Computed values

Si(100)-(2×1) with one F on each dimer atom and adsorbed SiH2I2, coverage 0.85 per nm², reacted: split into SiH2FI (with F from the surface, unbound) and I (on Si), 1 I-Si bond opened by r2SCAN+rVV10 (remark: not checked against measurements; other products may be lower) => adsorption energy with surface reaction, referenced to the gas-phase molecule (exothermic negative) -0.89 eV